{"formula": "Rh4Zr4ZnMg3", "sg": "I4mm, tetragonal", "xc": "GGA-PBEsol", "mean atomic volume [A^3/atom]": 17.2}
{"formula": "YRbTe2", "sg": "P-3m1, trigonal", "xc": "HSE06 hybrid DFT", "calculated E_g [eV]": 2.13}
{"formula": "Bi4SrBa3Cs4", "sg": "I-42m, tetragonal", "xc": "PET-OMAD-S (machine-learned potential)", "transverse elastic wave velocity in the polycrystal [km s⁻¹]": 1.046, "θ_D from elastic constants [K]": 93.04}
{"formula": "PtPdRu2O8", "sg": "Immm, orthorhombic", "xc": "SevenNet-0 (machine-learned potential)", "remark": "doubtful: the cell and its end members may not have kept one structure", "enthalpy of mixing ΔH_mix from the Cmmm end members RuPdO4 and RuPtO4 [meV/atom]": -8.071}